DFT results

The (100) surface of NaBGeO4 (space group I-4) (9.6 Å film) was studied in HSE06, where its computed band gap equals 3.79 eV.
Within r2SCAN+SOC, NiAg$_2$Al$_5$ (space group R3m) is found to have a density of states within about 0.4 eV of the Fermi level of 0.406 states/eV per atom.
Cd$_3$HgS$_4$ (space group P1) was studied in HSE06, where its computed widest gap near the Fermi level equals 1.680 eV and its computed gap between filled and empty levels equals 1.680 eV.
Br replacing Te (Br$_{\mathrm{Te}}$) (site 2 of 3) in Pb$_2$SeTe (space group Pm) (site fraction 1/6) was studied in LDA (remark: doubtful: it includes the strain energy of another functional's geometry), where its substitution energy equals -0.98 eV.
Within PET-OMat-S (machine-learned potential), Pt$_2$CoPdNi$_4$Si$_4$ (space group I4mm) is found to have a formation energy of -0.59 eV per atom.
A two-dimensional structure of scandium oxyiodide (ScOI) was studied in r²SCAN, where its ionization potential equals 6.05 eV.
Within r²SCAN, Nb$_2$Co$_2$In (101) (space group P4/mbm) (slab thickness = 4.2 Å) is found to have a mean distance to the nearest neighbour of 2.342 Å, a distance between the film's outermost nuclei of 3.377 Å and a shortest distance between two atoms of 2.199 Å.
A neutral Al vacancy (V$_{\mathrm{Al}}$) (4-fold site) in IrAl$_6$Si$_2$ (space group P31m) (periodic cell with 27 atoms) was studied in r²SCAN, where its mean outward shift of the defect site's first shell of neighbours equals 0.025 Å and its largest shift of a host atom equals 0.549 Å.
A neutral O vacancy (V$_{\mathrm{O}}$) in cadmium ferrite (CdFe$_2$O$_4$) (space group I4$_1$/amd) (periodic cell with 28 atoms) was studied in CAM-B3LYP, where its net spin moment of the cell equals 0.000 μB and its largest spin moment on one atom equals 4.188 μB.
Na3HoCl6 (space group P21/c) was studied in PBEsol+SOC, where its net magnetic moment equals 0.39 μB per atom.
Within PET-OMat-S (machine-learned potential), TaVRuAl (space group F$\bar{4}$3m) is found to have a volume of 15.2 Å³ per atom.
Au$_2$AlGaS$_4$ (space group I222) was studied in r2SCAN+D3(BJ), where its computed band gap equals 1.39 eV.
Ir substituting for Li in Li2O (space group Fm-3m) (1 in 32) was studied in SCAN, where its net spin moment of the cell equals 2 μB and its largest spin moment on one atom equals 1.404 μB.
Within r2SCAN+rVV10, a neutral Co vacancy (V$_{\mathrm{Co}}$) in NbCoTe$_2$ (space group P3m1) (periodic cell with 36 atoms) is found to have a mean outward shift of the defect site's first shell of neighbours of -0.073 Å and a largest shift of a host atom of 0.124 Å.
Er substituting for Ti in BaTiO3 (space group Amm2) (1 in 8) was studied in SevenNet-l3i5 (machine-learned potential), where its substitution energy equals 0.86 eV.
Within WC, KAgC$_2$ (110) (space group P4/mmm) (slab thickness = 14.9 Å) is found to have an electron affinity of 2.84 eV.
Within HSE06, FeRh$_4$Si$_2$ (10$\bar{1}$1) (space group R$\bar{3}$m) (slab thickness = 6.9 Å) (remark: doubtful: it includes the strain energy of another functional's geometry) is found to have a surface energy of 2.11 J/m².
Within SOGGA11, Cu substituting for Pt in Mg5YPt (space group Cmcm) (1 in 6) (remark: doubtful: it includes the strain energy of another functional's geometry) is found to have a substitution energy of 2.28 eV.
Within r²SCAN, Hf$_3$ZrIr$_2$Ga$_6$ (space group R3m) is found to have a density of 12.02 g/cm³, a mean distance to the nearest neighbour of 2.722 Å, a lattice constant a of 5.199 Å, a lattice constant c of 25.32 Å, a mean distance from Hf to its 16 nearest neighbours of 3.076 Å and a mean distance from Zr to its 16 nearest neighbours of 3.078 Å.
Within r2SCAN+SOC, La$_4$GeSb (space group P2$_1$/m) is found to have a density of states within about 0.4 eV of the Fermi level of 1.060 states/eV per atom.
Cs$_{10}$AgAuO$_4$Te$_2$ (space group I4/mmm) was studied in r²SCAN, where its formation energy equals -1.17 eV per atom.
orthorhombic Ti$_3$Sn was studied in HSE06, where its computed band gap equals 0.00 eV.
A neutral Li interstitial in CdZn3S3Se (space group Amm2) (32-atom cell, from the pure elements) was studied in LDA (remark: doubtful: it includes the strain energy of another functional's geometry), where its formation energy equals 0.18 eV.
A neutral B vacancy (V$_{\mathrm{B}}$) in barium bismuth oxyborate (BaBiBO$_4$) (space group P$\bar{1}$) (28-atom supercell, elemental reference states) was studied in LDA (remark: doubtful: it includes the strain energy of another functional's geometry), where its formation energy equals 9.72 eV.
Within GGA-PBEsol, LaFe$_2$Si (11$\bar{2}$0) (space group R3m) (slab thickness = 5.9 Å) is found to have a net magnetic moment of 0.82 μB per atom.
Within r²SCAN, Zn replacing Cd (Zn$_{\mathrm{Cd}}$) in MgCdSe$_2$ (space group Pmc2$_1$) (site fraction 1/8) is found to have a lattice constant a of 4.262 Å, a lattice constant b of 7.356 Å, a lattice constant c of 6.926 Å, a mean distance from the doped site to its 4 nearest neighbours of 2.482 Å and a change in volume per atom of -1.446 %.
A film with its surfaces parallel to the (110) planes of magnesium acetylide (MgC$_2$) (~14 Å thick, outermost C replaced by Ge) was studied in TASK, where its ionization potential equals 5.51 eV.
TaIr$_2$Cu (space group I4/mmm) was studied in GGA-PBEsol, where its formation energy equals -0.43 eV per atom.
The (110) surface of Li4UO5 (space group I4/m) (14.2 Å film) was studied in r2SCAN+SOC (remark: doubtful: it includes the strain energy of another functional's geometry), where its surface energy equals 0.60 J/m².
A neutral Co vacancy (V$_{\mathrm{Co}}$) (next to 10 Co and 2 Ta) in TaCo$_8$ (space group I4/mmm) (periodic cell with 27 atoms) was studied in BEEF-vdW, where its density of states within about 0.4 eV of the Fermi level equals 1.168 states/eV per atom, its spin polarisation near the Fermi level equals -64.75 %, its net spin moment of the cell equals 29.97 μB and its largest spin moment on one atom equals 1.535 μB.
Al replacing Pd (Al$_{\mathrm{Pd}}$) (4-fold site) in hexagonal Pd$_2$Ge (8.33% Al doping) was studied in HSE06, where its density of states within about 0.4 eV of the Fermi level equals 0.215 states/eV per atom.
Within GGA-PBEsol, Hf$_4$O (space group Fdd2) is found to have a computed band gap of 0.00 eV.